First-principles data

Task: estimate the r2SCAN+rVV10 with HSE06 band edges result for P63mc GaN(10-10) on Pmn21 AgCd2GaS4(110).
Answer: valence offset (film less substrate) -0.634 eV and conduction offset (film less substrate) 0.340 eV

Task: estimate the r2SCAN+rVV10 result for Fm-3m Al(111) on Cmc21 Mg2PN3(100), fit 2.
Answer: shortest distance across 2.04 Å and interface dipole 2.70 eV